compound & symmetry & system & method & nearest-neighbor distance averaged over all atoms [Å] & vertical distance between the film's topmost and bottommost nuclei [Å] & min. internuclear distance [Å] \\
\hline
hexagonal Ir₃V(101̄0) & P6₃/mmc, hexagonal & 9.4-Å-thick slab & r2SCAN & 2.600 & 7.579 & 2.541 \\
tetragonal AlNi₂Mg(110) & P4/mmm, tetragonal & 4.1-Å-thick slab & r2SCAN & 2.469 & 2.492 & 2.402 \\